A neutral In-on-Al antisite in InGa3Al2P6 (C2) (36-atom cell, from the pure elements) was studied in MACE-MPA-0 (machine-learned potential), where its energy of formation equals 1.0 eV.
A neutral v_{S} center in CaAl2S2Se2 (Cccm) (56-atom cell, from the pure elements) was studied in DFT (PBEsol), where its energy of formation equals 3.4 eV.
Within DFT (PBEsol), a neutral v_{N} center (site 1 of 3) in Ta4Nb4CN3 (P3m1) (48-atom cell, from the pure elements) is found to have an energy of formation of 3.3 eV.
Within DFT-LDA, a neutral v_{Te} center (site 3 of 3) in Hg4ZnSe2Te3 (Cm) (30-atom cell, from the pure elements) (remark: doubtful: it includes the strain energy of another functional's geometry) is found to have an energy of formation of 2.0 eV.